| Formula | Space group | Method | Result |
|---|---|---|---|
| BaMg₃Ga₂ | Immm | r2SCAN | bulk modulus K 39 GPa |
| BiU₃O₄ | P4/mmm | r2SCAN+U | (ρλ)_max (worst transport axis) 149 ×10⁻¹⁶ Ω m²; transport spin polarization P_t -16 % |
| LaYBiTe | R3m | r2SCAN+rVV10 | DOS at E_F with SOC 0.43 per eV per atom |
| FePd₆Pt₂ | P4₂/mnm | r2SCAN | Drude plasma frequency 5.01 eV; v_F,rms 4.42 ×10⁵ m/s; product of electrical resistivity ρ and carrier mean free path λ 10.8 ×10⁻¹⁶ Ω m²; lowest plasma frequency ω_p 4.86 eV; plasma frequency along the direction where it is highest 5.09 eV; ρλ product along the best axis 10.4 ×10⁻¹⁶ Ω m² |
| FrZnF₄ | I4/mcm | r2SCAN | in-plane (ab) electron effective mass 1.5 m₀ |
| Cd₂PtPuO₆ | C2/m | r2SCAN | hole mass along the b-axis 1.4 m₀; c-axis hole mass m_h,c 2.2 m₀ |
| MnGaAlSe₄ | I4̄ | r2SCAN+rVV10 | bulk modulus K 41 GPa |
| ErH2Cl | P-3m1 | r2SCAN+rVV10 | cell volume per atom 13.8 Å³/atom |
| Sc₆Si₂PSe₃ | C2/m | r2SCAN | absorptive part of the interband relative permittivity at 0.5 eV 1.9; absorptive part of the interband relative permittivity at 0.75 eV 5.5; absorptive part of the interband relative permittivity at 1 eV 10; absorptive part of the interband relative permittivity at 1.25 eV 13; absorptive part of the interband relative permittivity at 1.5 eV 15; absorptive part of the interband relative permittivity at 2 eV 13 |
| C₅H₁₂ClNO | P2₁/c | r2SCAN+SOC | spin splitting of the valence band 0.00 meV; linear-in-k valence-band spin-splitting parameter 0.00 eV Å; spin-orbit-induced spin splitting in the conduction band 0.00 meV; CB spin-splitting coefficient α 0.00 eV Å |
| RbK₂Gd(PO₄)₂ | P3̄m1 | r2SCAN | minimum phosphorus–oxygen bond distance d_min 1.50 Å; minimum gadolinium–oxygen bond distance d_min 2.28 Å; minimum potassium–oxygen bond distance d_min 2.57 Å; minimum rubidium–oxygen bond distance d_min 3.14 Å |
| carbon | P6₃/mmc | r2SCAN+rVV10 | ε′(633 nm) 4.6; imaginary relative permittivity (2nk) at 633 nm 5.7 |
| MnCr₂GeSe₆ | R3 | r2SCAN | basal-plane hole effective mass 0.76 m₀; c-axis hole mass m_h,c 1.9 m₀ |
| Sr₂CuAu₄Al₃ | P4̄m2 | r2SCAN | Sr-site V_zz -1.21 ×10²¹ V/m²; strontium electric field gradient (EFG) asymmetry parameter 0.54; magnitude of e²qQ/h at the Sr site 8.93 MHz; highest pure quadrupole resonance frequency of strontium 1.45 MHz; Cu-site V_zz 2.55 ×10²¹ V/m²; copper electric field gradient (EFG) asymmetry parameter 0.00 |
| Sr₂ZnSn₃ | P6₃/mmc | r2SCAN | average net Bader charge per Sr atom 1.39 e; average net Bader charge per Zn atom -0.23 e; average net Bader charge per Sn atom -0.85 e |
| ScCo₂NiC | P4/mmm | r2SCAN | formation enthalpy -0.20 eV/atom |